Computed values

DFT-HSE06 predicts that Cu6BeSnS8 in F-43m has a computed band gap of 0.00 eV.
DFT-r2SCAN gives Sr3Pd7Sb2 in P2/m a R at λ = 450 nm of 49 %, a R at λ = 550 nm of 49 %, a R at λ = 633 nm of 48 % and a R at λ = 650 nm of 48 %.